Computed values

C6H6ClNO (P21) by HISS+SOC -> calculated E_gap 5.22 eV
Nb3CrC3 (R3m, no. 160) by r²SCAN -> calculated E_gap 0.00 eV
SrPdAgAsSb (P4/nmm, no. 129), constrained to the SrPdCuAsSb lattice by HSE06 -> calculated E_gap 0.00 eV
NbWMo (P3m1), at 16 GPa by LDA -> calculated E_gap 0.00 eV
C9H7P3 (P-1, no. 2), (001)-plane biaxial strain: +2% by r²SCAN+D3(BJ) -> calculated E_gap 1.31 eV
ordered YAs0.5Sb0.5 (P3m1, no. 156), at 6 GPa by HSE06 -> calculated E_gap 0.00 eV
ZrNiSi3 (Cmmm), at 6 GPa by HSE06 -> calculated E_gap 0.00 eV
Nb3InN (Cmcm, no. 63) by SCAN+rVV10 -> calculated E_gap 0.00 eV
anatase TiO2 (I41/amd) by revM06 -> calculated E_gap 5.81 eV; vs measured: band gap 3.2 eV (anatase, bulk value)
ordered AlP0.25As0.75 (Amm2, no. 38), constrained to the Ga4PAs3 lattice by HSE06 -> calculated E_gap 2.06 eV
Pb3ZnSe3Te (Pmm2, no. 25) by GGA-PBEsol -> calculated E_gap 0.28 eV
MgZnC (P4222, no. 93) by r²SCAN -> calculated E_gap 0.77 eV
In3As2Sb (Immm, no. 71), (001)-plane biaxial strain: +3% by HSE06 -> calculated E_gap 0.00 eV
NpNi2Ge2 (P4/mmm), +1.5% uniaxial strain along [001] by HSE12 -> calculated E_gap 0.00 eV
Ag2HgSiSe2Te2 (Cm, no. 8), ordered Cm structure with 50% unlike-atom pairs by r²SCAN -> calculated E_gap 0.00 eV
PbMg2ZnTe4 (Pmm2, no. 25), constrained to the HgMg2ZnTe4 lattice by DD-PBE0 -> calculated E_gap 1.39 eV